Simulation summary

Q: What does r2SCAN give for hexagonal Ba3B2V3O12 (space group P-62m)?
A: The net magnetic moment μ is 0.15 μ_B/atom.

Q: What does PBEsol give for rhombohedral HfWCTi (space group R3m)?
A: The net magnetic moment μ is 0.10 μ_B/atom.

Q: What does PW91 give for monoclinic Co2Pt2PdNi (space group C2/m)?
A: The net magnetic moment μ is 0.92 μ_B/atom.

Task: estimate the PBEsol result for NbCo2Ge (space group Fm-3m) (at 8 GPa).
Answer: net magnetic moment μ 0.39 μ_B/atom

Task: estimate the PBE result for CoNiCu (space group P3m1).
Answer: net magnetic moment μ 0.73 μ_B/atom

Task: estimate the PBEsol result for hexagonal CoAl (space group P63/mmc) (AFM stacking of FM (11-20) layers).
Answer: net magnetic moment μ 0.00 μ_B/atom

Task: estimate the r2SCAN result for hexagonal Sr3Co2MoO9 (space group P63/mmc).
Answer: net magnetic moment μ 0.00 μ_B/atom

Task: estimate the PBEsol result for tetragonal CsErSe4 (space group P4/nbm) (+1.6% uniaxial deformation along [001]) (remark: not the ground state).
Answer: net magnetic moment μ 0.45 μ_B/atom

Q: What does PBEsol give for BaMoP2O8 (space group C2/m) (+1% biaxial strain in the (001) plane)?
A: The net magnetic moment μ is 0.17 μ_B/atom.

Q: What does rVV10 give for trigonal VMoCl6 (space group P-31m)?
A: The net magnetic moment μ is 0.45 μ_B/atom.

Q: What does HSEsol give for orthorhombic TaV3O8 (space group Amm2)?
A: The net magnetic moment μ is 0.33 μ_B/atom.

Q: What does PBEsol give for monoclinic PdCo2Ni (space group P21/m) (biaxial ε∥ = +1%, (100) plane)?
A: The net magnetic moment μ is 1.09 μ_B/atom.